DFT results

| Formula | System | Method | Remark | Result |
|---|---|---|---|---|
| the reaction CH3CHCHC* → CH2CHCHC* + H* on Ru(10-11) | - | optB88-vdW//rev-vdW-DF2 | not checked against measurements | ΔE_rxn (species adsorbed separately) -0.43 eV |
| Ir(CH2CHCH2)3(a) → Ir(CH2CHCH2)2(CH2CCH2)(a) + H(a) on the Ir(111) facet | - | optB88-vdW//rev-vdW-DF2 | this method puts whole depositions too far uphill | ΔE_rxn (species adsorbed separately) -2.76 eV |
| N(CH3)2(a) → CH3NCH2(a) + H(a) on RhAl(110)-Al/Rh | - | RPBE//rev-vdW-DF2 | not checked against measurements | ΔE_rxn (species adsorbed separately) 0.06 eV |
| amorphous HfO2 with 6.7 OH per 100 Å² of surface | reaction MoO2Cl2 → MoO2Cl* + Cl* at a full inhibitor layer of butylphosphonic acid (bound by BuPO3H2 + OH* → PC4H10O3* + H2O; 3.3 per nm²), 1.19 nm² surface unit cell | HSE06-D3(BJ)//r2SCAN+rVV10 | not checked against measurements; one patch of a glass that a learned potential made | reaction energy to the adsorbed products, relative to the separated reactants -1.00 eV |
| elementary step Ta(CH3)2Cl2* + * → Ta(CH3)2Cl* + Cl* on Al3Ta(110) with Al termination | - | optB88-vdW//rev-vdW-DF2 | this method puts whole depositions too far uphill | ΔE_rxn (species adsorbed separately) 0.25 eV |
| NH2N(a) → NH2(a) + N(a) on the Rh(111) facet | - | r2SCAN+rVV10//rev-vdW-DF2 | not checked against measurements; the slab's lower magnetic state isn't used | ΔE_rxn (species adsorbed separately) -1.26 eV |
| Si(111), with one H on each top Si atom | etch step (*Si)SiCl3 + HCl(g) → *SiH + SiCl4(g) (HCl breaking the last Si-Si back bond; once the site has reacted with 2 HCl), 1.15 nm² cell | RPBE//r2SCAN+rVV10 | not checked against measurements; other bonds change too; the product probably lies well above its usual form | E_rxn, isolated reactants to isolated products -1.23 eV |
| amorphous Al2O3 with 7.2 OH per 100 Å² of surface | reaction O-H* + Mo(NMe2)4 → O-Mo(NMe2)3* + HNMe2 (Mo(NMe2)4 = tetrakis(dimethylamido)molybdenum) at a full inhibitor layer of bis(dimethylamino)dimethylsilane (bound by SiMe2(NMe2)2 + H* → SiC4H12N* + C2H7N; 1.8 per nm²), 1.11 nm² surface unit cell | HSE06-D3(BJ)//r2SCAN+rVV10 | not checked against measurements; one patch of a glass that a learned potential made; the slab has a lower form | ΔE, separated reactants → separated products 0.33 eV |
| elementary step BHOH* + * → BH* + OH* on Mo(110) | - | RPBE//rev-vdW-DF2 | not checked against measurements | ΔE_rxn (species adsorbed separately) 0.15 eV |
| reaction Mo((CH3)3CN)2(N(CH3)2)2* → Mo((CH3)3CN)(N(CH3)2)2* + (CH3)3CN* on Si-terminated Mo3Si(110) | - | rev-vdW-DF2 | this method puts whole depositions too far uphill | ΔE_rxn (species adsorbed separately) -0.78 eV |
| the reaction SiClOH* → OH* + SiCl* on Si-terminated tetragonal MoSi2(112) | - | optB88-vdW//rev-vdW-DF2 | not checked against measurements; the surface itself rearranges | ΔE_rxn (species adsorbed separately) -0.07 eV |
| decomposition CH2C* → CHC* + H* over MnP-structured RhSi (011), Si termination, axes b < a < c | - | rev-vdW-DF2 | not checked against measurements | ΔE_rxn (species adsorbed separately) 0.24 eV |